Computed values

With PET-OMat-S (machine-learned potential), we obtain for HfZr2Ni3Ga3 (Amm2) a formation energy of -0.65 eV per atom.
Calculations on an Al_Co center (site 1 of 3) in La2Co3NiSi4 (C222, #21) (1/9 substitution) with HISS (remark: doubtful: the cell isn't fully relaxed) yield a density of states within about 0.4 eV of the Fermi level of 0.259 states/eV per atom, a spin polarisation near the Fermi level of 1.88 %, a net spin moment of the cell of 14.37 μB and a largest spin moment on one atom of 1.919 μB.
Calculations on V4WIr5(110) surface (P4/mmm, #123) (3.9 Å thick film) with PBEsol yield a surface energy of 3.35 J/m².
Calculations on ordered Zr0.5Ti0.5O2(001) surface (C2/m, #12) (21.7 Å thick film) with r2SCAN yield an electron affinity of 3.45 eV.
Calculations on MgO (Fm-3m, #225) with r2SCAN yield a computed widest gap near the Fermi level of 5.729 eV and a computed gap between filled and empty levels of 5.729 eV. Experimentally, MgO (Fm-3m) has a band gap of 7.77 eV.
Calculations on In2AlAs3(110) surface (C222_1, #20) (5.6 Å thick film) with PBEsol (remark: doubtful: the cells may differ in a second way, such as a distortion that only some of them made, so their differences needn't come from the stated change) yield an electron affinity of 3.87 eV.
With N12, we obtain for MnGa2O4(110) surface (C2/m, #12) (11.5 Å thick film) (remark: not the ground state) an electron affinity of 3.70 eV.
Calculations on YIrGe(110) surface (Pnma, #62) (3.6 Å thick film) with r²SCAN+SOC yield a density of states within about 0.2 eV of the Fermi level of 0.482 states/eV per atom.
Calculations on Nb4Ir5Zn (P4/mmm, #123) with vdW-DF3-opt1 yield a density of states within about 0.2 eV of the Fermi level of 0.782 states/eV per atom.
With r²SCAN+rVV10, we obtain for a neutral Li_i center in V5O12 (P1, #1) (O-rich environment, 34 atoms per supercell) (remark: doubtful: it includes the strain energy of another functional's geometry) a formation energy of -3.56 eV.
Calculations on a neutral Ti_Ir center in TiIr4Zn2Ga (P4/mmm, #123) (32-site supercell, all Δμ = 0 relative to the elemental phases) with PBEsol yield a formation energy of 0.61 eV.
With LDA, we obtain for a Cd_Pd center (site 1 of 4) in CrPd9Ag2 (P4/mmm, #123) (1/18 substitution) (remark: not the ground state; doubtful) a net spin moment of the cell of 5.634 μB.